Computed values

gaseous AcOEt, name: ethyl acetate by binary-encounter-Bethe (BEB) theory on G0W0 levels//ωB97X-D3(BJ) (remark: not checked against measurements) → total electron-impact ionization cross section at 100 eV 13.4 Å², total electron-impact ionization cross section at 200 eV 11.0 Å², total electron-impact ionization cross section at 500 eV 6.65 Å², total electron-impact ionization cross section at 1000 eV 4.08 Å²
gaseous Hf(NCO)4, name: tetrakis(isocyanato)hafnium by binary-encounter-Bethe (BEB) theory on G0W0 levels//ωB97X-D3(BJ) (remark: not checked against measurements) → total electron-impact ionization cross section at 100 eV 21.6 Å², total electron-impact ionization cross section at 200 eV 18.4 Å², total electron-impact ionization cross section at 500 eV 11.4 Å², total electron-impact ionization cross section at 1000 eV 7.07 Å²